Calculated properties

crystal & system & method & remark & result \\
\hline
melt-quenched amorphous silicon aluminum strontium oxynitride (Al/(Si+Al+Sr) = 0.35, Sr/(Si+Al+Sr) = 0.15, N/(N+O) = 0.11) & - & r2SCAN+rVV10 & a learned potential made the glass & density 2.939 g/cm³; Young's modulus 88.244 GPa; mean coordination of the cations 4.565; mean bond length 1.932 Å; formation energy -2.895 eV/atom \\
melt-quenched amorphous La–O (40 at.% La and 60 at.% O) & - & r2SCAN+rVV10 & a learned potential made the glass; this method failed its lab check; its conductivities tend to be low & Allen-Feldman thermal conductivity (100 K) 0.454 W/(m K); Allen-Feldman thermal conductivity (150 K) 0.580 W/(m K); Allen-Feldman thermal conductivity (200 K) 0.655 W/(m K); Allen-Feldman thermal conductivity (250 K) 0.702 W/(m K); Allen-Feldman thermal conductivity (400 K) 0.765 W/(m K); Allen-Feldman thermal conductivity (500 K) 0.782 W/(m K) \\
melt-quenched amorphous Ti$_{0.74}$Nb$_{0.21}$Ge$_{0.05}$O$_{2.105}$ & - & r²SCAN & a learned potential made the glass & static dielectric constant 25.263 \\
amorphous W60Zr24B16 & - & r²SCAN & a learned potential made the glass; not converged & thermopower at 300 K 3.1 μV/K \\
melt-quenched amorphous Si$_{0.9}$Zr$_{0.1}$O$_{2}$ & - & r²SCAN & a learned potential made the glass & static dielectric constant 4.419 \\
melt-quenched amorphous Al–Hf–O (25 at.% Al, 12.5 at.% Hf and 62.5 at.% O) & S replacing Al (S$_{Al}$), average over sites & HSE & this method missed its lab check; a learned potential made the glass; only 2 of 6 sites gave a value & vertical level above valence band (charge +1 to +2) -0.10 eV; vertical level below conduction band (charge +1 to +2) 5.96 eV \\
melt-quenched amorphous N-Si-H (30.8 at.% Si and 25.8 at.% H, balance N, ρ = 2.3 g/cm³) & - & r2SCAN+rVV10 & a learned potential made the glass & Cahill-Pohl minimum thermal conductivity at 300 K 1.5 W/(m K); Cahill-Pohl minimum thermal conductivity at high temperature 2.0 W/(m K); longitudinal speed of sound 8.15 km/s; transverse speed of sound 4.87 km/s \\
melt-quenched amorphous Ge$_{0.19}$As$_{0.27}$Te$_{0.4}$Se$_{0.14}$ & - & r2SCAN+rVV10 & a learned potential made the glass; its conductivities tend to be high & Cahill-Pohl minimum thermal conductivity at 300 K 0.27 W/(m K); Cahill-Pohl minimum thermal conductivity at high temperature 0.27 W/(m K); longitudinal speed of sound 2.32 km/s; transverse speed of sound 1.26 km/s \\